Simulation summary

crystal  symmetry  theory  density of states within about 0.4 eV of the Fermi level [states/eV per atom]  energy of mixing from PtSn2 and PdSn2 in the Fm-3m structure [meV/atom]
PdPtSn4  P4/mmm, tetragonal  r2SCAN meta-GGA  0.400  4.307